Calculated properties

When a pair of neutral O and Nb atoms in vacuum (projectile: O, target: Nb at rest, energy: lab frame, scattering: classical, potential: repulsive part, state: lowest found) is calculated with scalar-relativistic r2SCAN (remark: not checked against measurements), the S_n at 117 eV is 73.6 eV Å², the S_n at 352 eV is 139 eV Å², the S_n at 1172 eV is 233 eV Å² and the S_n at 3517 eV is 313 eV Å².

We ran scalar-relativistic r2SCAN on a pair of neutral Mn and Au atoms in vacuum (projectile: Mn, target: Au at rest, energy: lab frame, scattering: classical, potential: repulsive part, state: lowest found) (remark: not checked against measurements) and found that its S_n at 128 eV is 192 eV Å², its S_n at 384 eV is 364 eV Å², its S_n at 1279 eV is 694 eV Å² and its S_n at 3837 eV is 1150 eV Å².

We ran scalar-relativistic r2SCAN on a pair of neutral C and Cu atoms in vacuum (projectile: Cu, target: C at rest, energy: lab frame, scattering: classical, potential: repulsive part, state: lowest found) (remark: not checked against measurements) and found that its S_n at 629 eV is 314 eV Å², its S_n at 1887 eV is 543 eV Å², its S_n at 6291 eV is 873 eV Å² and its S_n at 18872 eV is 1080 eV Å².

We ran scalar-relativistic r2SCAN on a pair of neutral Cd and Au atoms in vacuum (projectile: Au, target: Cd at rest, energy: lab frame, scattering: classical, potential: repulsive part, state: lowest found) (remark: not checked against measurements) and found that its S_n at 275 eV is 728 eV Å², its S_n at 826 eV is 1430 eV Å², its S_n at 2752 eV is 2730 eV Å² and its S_n at 8256 eV is 4620 eV Å².

When a pair of neutral Ag and Cs atoms in vacuum (projectile: Cs, target: Ag at rest, energy: lab frame, scattering: classical, potential: repulsive part, state: lowest found) is calculated with scalar-relativistic r2SCAN (remark: not checked against measurements), the S_n at 223 eV is 604 eV Å², the S_n at 670 eV is 1190 eV Å², the S_n at 2232 eV is 2270 eV Å² and the S_n at 6696 eV is 3670 eV Å².

When an isolated pair of neutral Li and Re atoms (lowest electronic state found, classical scattering by the repulsive part of the potential, Li striking Re at rest, by laboratory energy) is calculated with scalar-relativistic r2SCAN (remark: not checked against measurements), the S_n at 104 eV is 15.0 eV Å², the S_n at 311 eV is 24.6 eV Å², the S_n at 1037 eV is 37.4 eV Å² and the S_n at 3112 eV is 47.5 eV Å².

We ran scalar-relativistic r2SCAN on a pair of neutral Y and Nb atoms in vacuum (projectile: Nb, target: Y at rest, energy: lab frame, scattering: classical, potential: repulsive part, state: lowest found) (remark: not checked against measurements) and found that its S_n at 204 eV is 486 eV Å², its S_n at 613 eV is 942 eV Å², its S_n at 2045 eV is 1710 eV Å² and its S_n at 6135 eV is 2660 eV Å².

We ran scalar-relativistic r2SCAN on a pair of neutral Al and Ga atoms in vacuum (projectile: Al, target: Ga at rest, energy: lab frame, scattering: classical, potential: repulsive part, state: lowest found) (remark: not checked against measurements) and found that its S_n at 139 eV is 169 eV Å², its S_n at 416 eV is 298 eV Å², its S_n at 1387 eV is 493 eV Å² and its S_n at 4161 eV is 681 eV Å².

When a pair of neutral K and Ta atoms in vacuum (projectile: Ta, target: K at rest, energy: lab frame, scattering: classical, potential: repulsive part, state: lowest found) is calculated with scalar-relativistic r2SCAN (remark: not checked against measurements), the S_n at 563 eV is 709 eV Å², the S_n at 1688 eV is 1300 eV Å², the S_n at 5628 eV is 2330 eV Å² and the S_n at 16884 eV is 3630 eV Å².

We ran scalar-relativistic r2SCAN on a pair of neutral Si and W atoms in vacuum (projectile: Si, target: W at rest, energy: lab frame, scattering: classical, potential: repulsive part, state: lowest found) (remark: not checked against measurements) and found that its S_n at 115 eV is 104 eV Å², its S_n at 346 eV is 192 eV Å², its S_n at 1153 eV is 331 eV Å² and its S_n at 3458 eV is 506 eV Å².

We ran scalar-relativistic r2SCAN on a pair of neutral Fe and Ge atoms in vacuum (projectile: Ge, target: Fe at rest, energy: lab frame, scattering: classical, potential: repulsive part, state: lowest found) (remark: not checked against measurements) and found that its S_n at 230 eV is 405 eV Å², its S_n at 690 eV is 761 eV Å², its S_n at 2301 eV is 1320 eV Å² and its S_n at 6902 eV is 2020 eV Å².

We ran scalar-relativistic r2SCAN on a pair of neutral Al and Sr atoms in vacuum (projectile: Al, target: Sr at rest, energy: lab frame, scattering: classical, potential: repulsive part, state: lowest found) (remark: not checked against measurements) and found that its S_n at 131 eV is 186 eV Å², its S_n at 392 eV is 304 eV Å², its S_n at 1308 eV is 483 eV Å² and its S_n at 3924 eV is 669 eV Å².

We ran scalar-relativistic r2SCAN on a pair of neutral He and Ge atoms in vacuum (projectile: He, target: Ge at rest, energy: lab frame, scattering: classical, potential: repulsive part, state: lowest found) (remark: not checked against measurements) and found that its S_n at 106 eV is 14.0 eV Å², its S_n at 317 eV is 19.9 eV Å², its S_n at 1055 eV is 25.1 eV Å² and its S_n at 3165 eV is 27.3 eV Å².

When a pair of neutral Co and Ta atoms in vacuum (projectile: Co, target: Ta at rest, energy: lab frame, scattering: classical, potential: repulsive part, state: lowest found) is calculated with scalar-relativistic r2SCAN (remark: not checked against measurements), the S_n at 133 eV is 189 eV Å², the S_n at 398 eV is 380 eV Å², the S_n at 1326 eV is 753 eV Å² and the S_n at 3977 eV is 1270 eV Å².

When a pair of neutral Li and Al atoms in vacuum (projectile: Al, target: Li at rest, energy: lab frame, scattering: classical, potential: repulsive part, state: lowest found) is calculated with scalar-relativistic r2SCAN (remark: not checked against measurements), the S_n at 489 eV is 212 eV Å², the S_n at 1466 eV is 299 eV Å², the S_n at 4888 eV is 321 eV Å² and the S_n at 14663 eV is 290 eV Å².

When a pair of neutral Lu and Bi atoms in vacuum (projectile: Bi, target: Lu at rest, energy: lab frame, scattering: classical, potential: repulsive part, state: lowest found) is calculated with scalar-relativistic r2SCAN (remark: not checked against measurements), the S_n at 219 eV is 655 eV Å², the S_n at 658 eV is 1270 eV Å², the S_n at 2194 eV is 2470 eV Å² and the S_n at 6583 eV is 4320 eV Å².